Formula & Functional & Length of the first reactant's boron–chlorine bond undergoing reaction [Å] & Mayer bond index for the B-Cl bond that reacts in the first reactant & Atomic charge of B in the first reactant from Hirshfeld population analysis [e] & Reacting Zn-C bond distance in reactant 2 [Å] & Mayer bond order of the reacting Zn-C bond in the second reactant & net atomic charge of Zn in the second reactant from Hirshfeld analysis [e] \\
\hline
metathesis reaction BCl$_2$CH$_2$CH$_3$ + Zn(C$_2$H$_5$)$_2$ → BCl(CH$_2$CH$_3$)$_2$ + Zn(C$_2$H$_5$)Cl in the gas phase & ωB97X-D3(BJ) & 1.75 & 1.31 & 0.18 & 1.96 & 0.97 & 0.48 \\